DFT results

r²SCAN+rVV10 predicts that Si(nPr)Cl3 adsorbed on amorphous SiO2 with 4.1 F per nm² (coverage 0.69 per nm², intact) (remark: one small patch, and a learned potential made the glass; the surface is metastable, as it has a lower form) has a deformation energy of the surface of 0.02 eV, a deformation energy of the adsorbate of 0.02 eV, an interaction energy of the deformed adsorbate and surface of -0.66 eV and a nonlocal dispersion term of the adsorption energy of -0.49 eV.